First-principles data

## amorphous HfO2 with 6.7 F per nm², HfCl4 adsorbed on a full inhibitor layer of aniline (bound by aniline → aniline*; 3.3 per nm²), 1.19 nm² cell
transition-state theory on optB88-vdW//r²SCAN+rVV10 results
remark: not checked against measurements; one patch of a glass that a learned potential made; the slab has a lower form; with estimated vibrations
Arrhenius activation energy of molecular desorption at 250 °C: 0.57 eV
log10 of the rate constant for non-dissociative desorption in s⁻¹ at 150 °C: 9.6
log10 of the rate constant for non-dissociative desorption in s⁻¹ at 250 °C: 10.9
log10 of the rate constant for non-dissociative desorption in s⁻¹ at 350 °C: 11.8